Simulation summary

Q: What does DFT-r2SCAN give for Ag<sub>2</sub>AuCa in Cmcm?
A: The interband imaginary permittivity ε″ at 0.5 eV is 52, the interband imaginary permittivity ε″ at 0.75 eV is 53, the interband imaginary permittivity ε″ at 1 eV is 32, the interband imaginary permittivity ε″ at 1.25 eV is 33, the interband imaginary permittivity ε″ at 1.5 eV is 26 and the interband imaginary permittivity ε″ at 2 eV is 14.

Task: estimate the DFT-r2SCAN result for AlSiSr in I4<sub>1</sub>md.
Answer: interband imaginary permittivity ε″ at 0.5 eV 15, interband imaginary permittivity ε″ at 0.75 eV 6.7, interband imaginary permittivity ε″ at 1 eV 12, interband imaginary permittivity ε″ at 1.25 eV 14, interband imaginary permittivity ε″ at 1.5 eV 12 and interband imaginary permittivity ε″ at 2 eV 10

Q: What does DFT-r2SCAN give for GaPd<sub>2</sub>Zr in Pmmn?
A: The interband imaginary permittivity ε″ at 3 eV is 15 and the interband imaginary permittivity ε″ at 5 eV is 11.

Q: What does DFT-r2SCAN give for Ti<sub>2</sub>Zn in Cmcm?
A: The interband imaginary permittivity ε″ at 0.5 eV is 62, the interband imaginary permittivity ε″ at 0.75 eV is 53, the interband imaginary permittivity ε″ at 1 eV is 48, the interband imaginary permittivity ε″ at 1.25 eV is 36, the interband imaginary permittivity ε″ at 1.5 eV is 27 and the interband imaginary permittivity ε″ at 2 eV is 24.

Q: What does r2SCAN+rVV10 give for SSeTa in P-3m1?
A: The interband imaginary permittivity ε″ at 3 eV is 6.6 and the interband imaginary permittivity ε″ at 5 eV is 9.5.

Task: estimate the r2SCAN+rVV10 result for AuBiSb<sub>2</sub> in C2/m.
Answer: interband imaginary permittivity ε″ at 3 eV 7.2 and interband imaginary permittivity ε″ at 5 eV 3.9

Q: What does DFT-r2SCAN give for Ag<sub>4</sub>CaLa in Imm2?
A: The interband imaginary permittivity ε″ at 0.5 eV is 84, the interband imaginary permittivity ε″ at 0.75 eV is 44, the interband imaginary permittivity ε″ at 1 eV is 34, the interband imaginary permittivity ε″ at 1.25 eV is 27, the interband imaginary permittivity ε″ at 1.5 eV is 19 and the interband imaginary permittivity ε″ at 2 eV is 10.

Q: What does DFT-r2SCAN give for PdPtZn3 in Cmcm?
A: The interband imaginary permittivity ε″ at 0.5 eV is 50, the interband imaginary permittivity ε″ at 0.75 eV is 36, the interband imaginary permittivity ε″ at 1 eV is 29, the interband imaginary permittivity ε″ at 1.25 eV is 17, the interband imaginary permittivity ε″ at 1.5 eV is 13 and the interband imaginary permittivity ε″ at 2 eV is 12.

Task: estimate the DFT-r2SCAN result for ordered Ga<sub>0.375</sub>Al<sub>0.625</sub> in Fmmm.
Answer: interband imaginary permittivity ε″ at 0.5 eV 107, interband imaginary permittivity ε″ at 0.75 eV 51, interband imaginary permittivity ε″ at 1 eV 38, interband imaginary permittivity ε″ at 1.25 eV 45, interband imaginary permittivity ε″ at 1.5 eV 41 and interband imaginary permittivity ε″ at 2 eV 21

Task: estimate the DFT-r2SCAN result for AgGa<sub>2</sub>Sr in Cmcm.
Answer: interband imaginary permittivity ε″ at 0.5 eV 43, interband imaginary permittivity ε″ at 0.75 eV 43, interband imaginary permittivity ε″ at 1 eV 41, interband imaginary permittivity ε″ at 1.25 eV 29, interband imaginary permittivity ε″ at 1.5 eV 23 and interband imaginary permittivity ε″ at 2 eV 17

Task: estimate the DFT-r2SCAN result for PtRh<sub>6</sub>W<sub>5</sub> in Immm.
Answer: interband imaginary permittivity ε″ at 3 eV 27 and interband imaginary permittivity ε″ at 5 eV 12

Q: What does DFT-r2SCAN give for Mo2Be3B2 in C2/m?
A: The interband imaginary permittivity ε″ at 3 eV is 15 and the interband imaginary permittivity ε″ at 5 eV is 11.

Task: estimate the DFT-r2SCAN result for Sr2NiIrZn6 in R-3m.
Answer: interband imaginary permittivity ε″ at 0.5 eV 59, interband imaginary permittivity ε″ at 0.75 eV 34, interband imaginary permittivity ε″ at 1 eV 19, interband imaginary permittivity ε″ at 1.25 eV 17, interband imaginary permittivity ε″ at 1.5 eV 15 and interband imaginary permittivity ε″ at 2 eV 11

Task: estimate the DFT-r2SCAN result for HfTcCoSn in F-43m.
Answer: interband imaginary permittivity ε″ at 0.5 eV 10, interband imaginary permittivity ε″ at 0.75 eV 9.6, interband imaginary permittivity ε″ at 1 eV 15, interband imaginary permittivity ε″ at 1.25 eV 39, interband imaginary permittivity ε″ at 1.5 eV 34 and interband imaginary permittivity ε″ at 2 eV 25

Q: What does DFT-r2SCAN give for AuBaCaSi<sub>3</sub> in Fmmm?
A: The interband imaginary permittivity ε″ at 3 eV is 13 and the interband imaginary permittivity ε″ at 5 eV is 6.7.

Q: What does DFT-r2SCAN give for Ga<sub>2</sub>PdSn in P2<sub>1</sub>/m?
A: The interband imaginary permittivity ε″ at 0.5 eV is 72, the interband imaginary permittivity ε″ at 0.75 eV is 62, the interband imaginary permittivity ε″ at 1 eV is 57, the interband imaginary permittivity ε″ at 1.25 eV is 47, the interband imaginary permittivity ε″ at 1.5 eV is 41 and the interband imaginary permittivity ε″ at 2 eV is 30.

Task: estimate the DFT-r2SCAN result for ScV2Al4 in I4/mmm.
Answer: interband imaginary permittivity ε″ at 0.5 eV 28, interband imaginary permittivity ε″ at 0.75 eV 23, interband imaginary permittivity ε″ at 1 eV 16, interband imaginary permittivity ε″ at 1.25 eV 22, interband imaginary permittivity ε″ at 1.5 eV 24 and interband imaginary permittivity ε″ at 2 eV 23

Task: estimate the r2SCAN+rVV10 result for GeSe<sub>3</sub>Si in P-31m.
Answer: interband imaginary permittivity ε″ at 0.5 eV 12, interband imaginary permittivity ε″ at 0.75 eV 5.4, interband imaginary permittivity ε″ at 1 eV 2.0, interband imaginary permittivity ε″ at 1.25 eV 3.3, interband imaginary permittivity ε″ at 1.5 eV 3.5 and interband imaginary permittivity ε″ at 2 eV 5.9

Task: estimate the DFT-r2SCAN result for LaMgZn17 in R3m.
Answer: interband imaginary permittivity ε″ at 0.5 eV 169, interband imaginary permittivity ε″ at 0.75 eV 104, interband imaginary permittivity ε″ at 1 eV 62, interband imaginary permittivity ε″ at 1.25 eV 51, interband imaginary permittivity ε″ at 1.5 eV 48 and interband imaginary permittivity ε″ at 2 eV 38

Task: estimate the DFT-r2SCAN result for NPtTi<sub>2</sub> in R-3m.
Answer: interband imaginary permittivity ε″ at 3 eV 17 and interband imaginary permittivity ε″ at 5 eV 9.4

Q: What does DFT-r2SCAN give for AgAuLa<sub>2</sub>Zn<sub>4</sub> in Amm2?
A: The interband imaginary permittivity ε″ at 0.5 eV is 84, the interband imaginary permittivity ε″ at 0.75 eV is 57, the interband imaginary permittivity ε″ at 1 eV is 40, the interband imaginary permittivity ε″ at 1.25 eV is 26, the interband imaginary permittivity ε″ at 1.5 eV is 20 and the interband imaginary permittivity ε″ at 2 eV is 23.

Task: estimate the DFT-r2SCAN result for Rh<sub>3</sub>Sc<sub>2</sub>Zn<sub>2</sub> in C2/m.
Answer: interband imaginary permittivity ε″ at 0.5 eV 69, interband imaginary permittivity ε″ at 0.75 eV 57, interband imaginary permittivity ε″ at 1 eV 32, interband imaginary permittivity ε″ at 1.25 eV 30, interband imaginary permittivity ε″ at 1.5 eV 24 and interband imaginary permittivity ε″ at 2 eV 17

Q: What does DFT-r2SCAN give for Ca<sub>2</sub>CuGe<sub>3</sub> in Pmm2?
A: The interband imaginary permittivity ε″ at 3 eV is 14 and the interband imaginary permittivity ε″ at 5 eV is 7.2.

Q: What does r2SCAN+rVV10 give for BrIrLa in P-3m1?
A: The interband imaginary permittivity ε″ at 3 eV is 14 and the interband imaginary permittivity ε″ at 5 eV is 6.1.